DFT results

At the LAK on r2SCAN geometries level, an In atom (with a share of the trapped electrons; neighbours O at 2.09, 2.23, 2.31 and 2.42 Å; nearest metal Zn at 2.79 Å; 1.69 Å from the defect) at an O vacancy holding one H (charge -1; as H on metal; the missing O was bonded to 2 In and 1 Zn; nearest metals Zn at 1.7 Å, In at 1.7 Å, In at 2.3 Å, Zn at 3.2 Å and In at 3.3 Å) in amorphous InGaZnO4 of low density (5.53 g/cm³) (remark: such values missed their lab check, which had only other elements; a learned potential made the glass; metals trap two of the electrons, and in HSE06 such forms are almost never as stable as charge +1) shows a ¹¹⁵In quadrupolar coupling constant C_Q of -240 MHz and a η (EFG) of 0.60.